Computed values

HSE06 on r²SCAN geometries predicts that an O atom (bonded to 1 In and 2 Zn at 1.85 to 2.03 Å) in amorphous InGaZnO4 with a low mass density of 5.53 g cm⁻³ (defect-free quenched configuration #4) (remark: such values missed their lab check; a learned potential made the glass) has an oxygen-17 quadrupolar coupling C_Q of 5.22 MHz.